First-principles data

Crystal & Space group & System & Functional & Remark & Result \\
\hline
gaseous BCl(OH2)⁺ & - & doublet, cation of: aquachloroboron & ωB97X-D3(BJ) & - & B-Cl distance 1.670 Å; B-O distance 1.465 Å; Cl-B-O angle 119 degrees \\
ZrCl4* on β-Ga2O3(010) fluorinated with 2.9 on-top and 8.7 bridging F per nm² & - & coverage 0.73 per nm², intact & r²SCAN+rVV10 & the surface is metastable, as it has a lower form; a bond of the surface opens & net Bader charge on the adsorbate 0.37 e; vacuum level shift on adsorption 0.10 eV \\
B_Si at the (011) twin boundary in C54 TiSi2 & - & one solute atom per 1.13 nm², with a the shortest axis and c the longest & RPBE & not checked against measurements; the fracture surfaces are metastable & Rice-Wang change in the work of separation per solute atom (negative if embrittling) (solute at its most stable site on either fracture surface) -1.09 eV \\
SiIOCH(CH2N(CH3)2)(CH3) adsorbate on the Ni-terminated δ-Ni2Si(100) slab (bulk lattice constants b < a < c) & - & - & r²SCAN+rVV10//rev-vdW-DF2 & the same calculation in rev-vdW-DF2 missed its lab check & formation energy (against CH4(g), NH3(g), H2O(g), SiH4(g), HI(g) and H2(g)) 0.48 eV \\
alpha-Al2O3 & #167 & vacancy on the O sublattice (V_O), charge +1, spin 1/2, about C2 symmetry, nucleus: Al with 5 O at 1.84 to 1.95 Å, with the most spin, mean of 2 alike & DD-PBE0 on HSE06 geometries & - & quadrupole coupling eQVzz/h of ²⁷Al 7.36 MHz; net spin on the atom (in its Voronoi cell) 0.219 electrons \\
bare (111) face of copper & - & reaction Hf(NMe2)4 → Hf(NMe2)3* + NMe2* (Hf(NMe2)4 = tetrakis(dimethylamido)hafnium) at a full inhibitor layer of 1-hexyne (bound by BuCCH → C6H9* + ½ H2; 6.1 per nm²), 1.48 nm² cell, gas at 10 Pa & transition-state theory on rev-vdW-DF2//r²SCAN+rVV10 & not checked against measurements; a surface atom is drawn up, over an unknown barrier; from a constrained structure, not a true saddle; its electronic state is in doubt; with estimated vibrations & Arrhenius activation energy of the reaction from the adsorbed state (250 °C) 4.03 eV; log10 of the rate constant of the reaction from the adsorbed state in s⁻¹ (250 °C) -28.9; log10 of the reaction probability per collision (250 °C) -45.2 \\
(101)-oriented alpha-cristobalite SiO2 with a silanol number of 4.9 OH/nm2 (all single silanols) & - & reaction O-H* + SiH3(NMe2) → O-SiH3* + HNMe2 (first ligand exchange), 1.63 nm² cell & transition-state theory on HSE06-D3(BJ)//r²SCAN+rVV10 with a CCSD(T) cluster correction & r2SCAN+rVV10 missed its lab check on barriers & log10 of the rate constant of crossing the barrier in s⁻¹ (from the adsorbed state, 300 °C) 7.8; log10 of the rate constant of crossing the barrier in s⁻¹ (from the adsorbed state, 400 °C) 8.3 \\
a-In-Ga-O (cation ratio In:Ga = 3:1) & - & O atom (bonded to 3 In at 2.00 to 2.10 Å), defect-free, quenched sample 2 & DFT-r2SCAN & such values missed their lab check; a learned potential made the glass & quadrupole coupling C_Q of ¹⁷O 4.73 MHz; field-gradient asymmetry η 0.27 \\
bare (010) surface of NiSi (space group Pnma, b < a and b < c) & - & surface Si atom (bonded to 4 Ni and Si, and to S of the adsorbate; level with the adsorbate-free surface's top heavy atom) beside reacted EtSH (split into C2H5S (on Si) and H (on Si)), coverage 0.89 per nm² & r²SCAN ΔSCF on r²SCAN+rVV10 geometries & its lab check passed, but had no case like this; the thin slab distorts; the surface is metastable, as it has a lower form; other products may be lower & core-level Si 2p3/2 binding energy (from the Fermi level, calibrated to one measured line) 99.57 eV; core-level Si 2p3/2 binding-energy shift (relative to the substrate's own line) 0.00 eV; initial-state part of the Si 2p3/2 shift (relative to the substrate's own line) -0.02 eV; final-state (screening) part of the Si 2p3/2 shift (relative to the substrate's own line) 0.02 eV \\
all-amorphous HfO2-on-Al2O3 stack & - & O atom (bonded to 1 Al at 1.78 Å and 3 Hf at 2.02 to 2.76 Å; 2.2 Å from the defect's centre; 0.5 Å into the amorphous HfO2 from the interface) at an O vacancy (charge 0; 1.7 Å into the amorphous HfO2 from the interface) in a stack & DFT-HSE06 & one small model of the interface & intrinsic-atomic-orbital (IAO) charge of O (ground state) -0.82 e \\
a-In-Zn-O (cation ratio In:Zn = 1:1) & - & O atom (bonded to 3 In and 1 Zn; 3.67 Å from the defect) at interstitial H (charge +1; as a hydroxyl; nearest metals Zn at 2.5 Å, Zn at 2.6 Å, Zn at 2.6 Å, Zn at 2.7 Å and Zn at 2.7 Å) & DFT-r2SCAN & such values missed their lab check; a learned potential made the glass; the structure isn't a minimum in HSE06; includes a lasting rearrangement of the glass & quadrupole coupling C_Q of ¹⁷O 3.24 MHz; field-gradient asymmetry η 0.67 \\
oxidation of the Si–H bond in the silicon cluster model SiH(SiH3)2–H by aqueous H2O2 & - & 3 further explicit waters, etchant at 1 mol/L, multistep oxidation & DLPNO-CCSD(T)/CBS//B3LYP-D4 plus ωB97M-V/SMD solvation & this method missed its lab check & Gibbs energy barrier at 25 °C (largest rise from the reactants or any minimum reached first) 148.7 kJ/mol; log10 of the Eyring rate per bond in s⁻¹ (25 °C, 1 mol/L of etchant) -13.3 \\
C2H4(ads) → CH2CH(ads) + H(ads) on Ir(111) at a C precoverage of 3.9 nm⁻² & - & 1.03 nm² cell & optB88-vdW//rev-vdW-DF2 & the same calculation in rev-vdW-DF2 missed its lab check on clean surfaces' barriers; the search may have missed a lower arrangement of the layer & activation barrier from the adsorbed reactant 0.58 eV; energy of the transition state less that on the clean surface, both relative to the gas 0.42 eV \\
Si(100)-(2×1) slab with one OH at the same end of every dimer in a row and one H at the opposite end & - & Ru atom (in O3Ru; bonded to 3 O, and to Si of the surface) of reacted RuO4 (split into O2Ru (on Si) and 2 × O (on Si)), coverage 0.85 per nm² & PBEsol ΔSCF on r²SCAN+rVV10 geometries & its lab check passed, but had no case like this; its calibration, in a metal, may not carry over; other products may be lower; less sure, as electrons probably drifted into a level that the hole pulls down; less sure for a transition metal in a compound & core-level Ru 3d5/2 binding energy (from the vacuum level of the adsorbate-free surface, calibrated to one measured line) 283.64 eV \\
clean RuAl(110) & - & O atom (in O3Ru; bonded to Ru, and to Al and Ru of the surface) of reacted RuO4 (split into O2Ru (on Al and Ru) and 2 × O (on Al and Ru)), coverage 1.00 per nm² & RPBE ΔSCF on r²SCAN+rVV10 geometries & not checked against measurements; other products may be lower & core-level O 1s binding-energy shift (relative to O bonded to Ru in gaseous RuO4, after adding the adsorbate-free surface's work function) -4.55 eV \\
Ti_5 cluster adsorbed on Ti(0001) & - & lowest form found, unreacted with the surface & RPBE & the same calculation in r2SCAN+rVV10 missed its lab check; the slab's magnetism may be an artefact & binding energy per atom against isolated adatoms (positive if bound) 0.33 eV; energy to detach one atom as an isolated adatom 0.44 eV; energy per atom relative to the bulk metal 0.38 eV; binding energy per atom against free atoms (positive if bound) 4.43 eV; energy to split into adsorbed clusters of 3 and 2 atoms 0.39 eV \\
ZnInGaO4 & R3m & Zr on Zn's site, ordered model, charge +2, no free-carrier scattering, 1e20 defects/cm³ & r²SCAN + T-matrix and Boltzmann transport & this method missed its lab check on dopants that give free carriers; the defect's scattering is probably a little low; the real, disordered material conducts heat much less well & lattice thermal conductivity at 300 K (perpendicular to c) 23.8 W/(m K); lattice thermal conductivity at 300 K (along c) 18.0 W/(m K) \\
γ-TiAl(110) slab with one As-for-Al substitution 2.7 Å from its Al-terminated surface & - & indices of the four-atom cell & rev-vdW-DF2 & this method missed its lab check on pure metals & substitution energy (As taken from gaseous AsH3 minus 3/2 H2, Al returned to solid Al) -1.05 eV; segregation energy (from the like site 5.5 Å deep, negative if this site is favored) 0.08 eV \\
BHF⁻ formation by electron attachment to gas-phase BH2F with loss of a neutral hydrogen atom & - & - & r²SCAN-D4//ωB97X-D3(BJ) & not checked against measurements & thermochemical threshold energy at 0 K 4.11 eV \\
PH3 adsorbed on bare monoclinic HfO2(-111) & - & coverage 0.76 per nm², intact & RPA+rSE@PBEsol//r²SCAN+rVV10 & not checked against measurements & adsorption energy (negative if bound) -0.81 eV \\
the gas-phase dissociative ionization e⁻ + CH2ClCH2Cl → CH2ClCHCl + H⁺ + 2 e⁻ & - & parent molecule: 1,2-dichloroethane & PBE0-D3(BJ)//ωB97X-D3(BJ) & - & thermochemical threshold energy at 0 K 17.57 eV \\
gas-phase dissociative electron attachment e⁻ + SiH2(NCMe) → SiH2⁻ + MeCN & - & NCMe: acetonitrile & PBE0-D3(BJ)//ωB97X-D3(BJ) & not checked against measurements & thermochemical threshold energy at 0 K -0.16 eV \\
reaction Co(CH3CH(CH2)CH3)(tmeda)Cl* + H* → Co(tmeda)Cl* + CH3CH(CH3)CH3* on Al/Co-terminated CoAl(110) & - & tmeda: tetramethylethylenediamine & rev-vdW-DF2 & the barrier may be far too high, as the path may not begin at the reactant's lowest pose; the path may not begin at the reactant's pose; further bonds break past the saddle & Co-C distance in the transition state (breaking bond) 2.08 Å; C-H distance in the transition state (forming bond) 1.54 Å; magnitude of the transition state's imaginary frequency (rigid slab) 587 cm-1; net Bader charge on the adsorbate in the transition state -0.41 e; zero-point correction to the forward barrier 0.06 eV \\
a single Pt adatom on two layers of pseudomorphic Pt on Ru(0001) & - & - & transition-state theory on PBEsol with r²SCAN+rVV10's prefactor & not checked against measurements; the added element's arrangement is assumed & rate per path of hopping in the easiest direction (25 °C) 8.8e+07 s⁻¹; rate per path of hopping in the easiest direction (100 °C) 6.5e+08 s⁻¹; rate per path of hopping in the easiest direction (250 °C) 6.4e+09 s⁻¹; rate per path of hopping in the easiest direction (400 °C) 2.3e+10 s⁻¹ \\